{"formula": "Li5TlO4", "sg": "#10", "xc": "GW (G0W0 from r2SCAN)", "computed direct band gap [eV]": 3.994}
{"formula": "Li6PO5I", "sg": "F-43m", "xc": "HSE06", "computed direct band gap [eV]": 7.003}